Simulation summary

We ran DFT-r2SCAN on the (311) surface of L12 Pt3In (space group Pm-3m) (3.6 Å film) and found that its mean distance to the nearest neighbour is 2.651 Å, its distance between the film's outermost nuclei is 4.667 Å and its shortest distance between two atoms is 2.605 Å.